DFT results

crystal  space group  system  theory  result
Cd3Au8  C2/m, No. 12  with the lattice vectors of Au8Ag3  r²SCAN  bulk elastic modulus 158 GPa
Pb3HgS3Se  R3m, No. 160  -  r²SCAN  electron band mass 0.24 m₀
MoNbTi2Se8  Cm, No. 8  (100) in-plane biaxial strain of +1.5%, no out-of-plane cell relaxation  r²SCAN+rVV10  density of states within about 0.4 eV of the Fermi energy 0.389 states/eV per atom; spin polarization near the Fermi level 7.09 %; maximum spin magnetic moment on a single atom 1.013 μB
HfS2O6  P-3m1, No. 164  -  r²SCAN+D3(BJ)  hole eff. mass (directional harmonic avg.) 1.771 m₀; median optical transition energy 9.250 eV